DFT results

Experiment gives unstrained CdIn2Se4 (α, P-42m) a band gap of 1.55 eV (indirect, photoconductivity). According to HSE06@PBE, pseudocubic CdIn2Se4 ([110], [001] shear strain component = +2.25%) has a calculated VBM–CBM gap of 1.7 eV.